crystal	system	method	remark	lattice thermal conductivity κL at room temperature for a boundary mean free path of 20 nm [W m-1 K-1]	lattice thermal conductivity κL at room temperature for a boundary mean free path of 100 nm [W m-1 K-1]	lattice thermal conductivity κL at room temperature for a boundary mean free path of 1000 nm [W m-1 K-1]
4H-carborundum	point defect P_i, 4H polytype, charge +3, no free-carrier scattering, 1e20 defects/cm³, averaged over directions	PBEsol (partly with r²SCAN force constants) + T-matrix and Boltzmann transport	the same calculation in r2SCAN missed its lab check on dopants that give free carriers; the defect's scattering is probably a little low; from a small supercell, whose images affect the defect strongly; the force constants are rough	22.6	48.7	109